Computed values

We ran r2SCAN on a (011)-oriented surface of CdIr2Sm2 in Immm, no. 71 and found that its E_vac − E_F is 3.66 eV.
When a (015)-oriented surface of FeIr2 in Immm, no. 71 is calculated with r2SCAN, the E_vac − E_F is 4.98 eV.
When a (001)-oriented surface of NiTiY in P4/nmm, no. 129 (no spin) is calculated with r2SCAN, the E_vac − E_F is 2.57 eV.
We ran r²SCAN+rVV10 on the (01-11) surface of BaSrAu2Bi2 in P-3m1 and found that its E_vac − E_F is 2.79 eV.
When a (010)-oriented surface of RhSSn in Pbca, no. 61 is calculated with r2SCAN, the E_vac − E_F is 4.61 eV.
When the (101) surface of ZrTe2S in P21/m is calculated with rev-vdW-DF2, the E_vac − E_F is 4.73 eV.
When a (310)-oriented surface of Ge4Pt4Rb in I4/m, no. 87 is calculated with r2SCAN, the E_vac − E_F is 3.78 eV.
When a (112)-oriented surface of Mg8NbPd40Sb7 in I4/mmm, no. 139 is calculated with r2SCAN, the E_vac − E_F is 4.45 eV.
When the (001) surface of Hf2Ta2C3 in C2/m is calculated with r2SCAN, the E_vac − E_F is 3.89 eV.
When a (111)-oriented surface of BaO6W2 in Cmcm, no. 63 is calculated with r2SCAN, the E_vac − E_F is 4.43 eV.
We ran r²SCAN+rVV10 on a (01-13)-oriented surface of CV2 in P-3m1, no. 164 and found that its E_vac − E_F is 4.14 eV.
We ran r2SCAN on a (001)-oriented surface of Co2HoSi2 in I4/mmm, no. 139 (no spin) and found that its E_vac − E_F is 2.80 eV.